{"compound": "low-density amorphous InGaZnO4 (5.53 g/cm³)", "system": "O atom (neighbours Ga at 1.83 Å (which has 4 O), Ga at 1.86 Å (4 O), In at 2.25 Å (6 O)), defect-free, quenched sample 5, 1 eV broadening, energy scale calibrated to ZnO's measured peak", "method": "LAK with a full core hole on r²SCAN geometries", "remark": "not checked against measurements; a learned potential made the glass", "peak cross-section of the O K-edge absorption (1st of 4 peaks) [Mb]": 1.12, "peak cross-section of the O K-edge absorption (2nd of 4 peaks) [Mb]": 0.81, "peak cross-section of the O K-edge absorption (3rd of 4 peaks) [Mb]": 0.47, "peak cross-section of the O K-edge absorption (4th of 4 peaks) [Mb]": 0.39}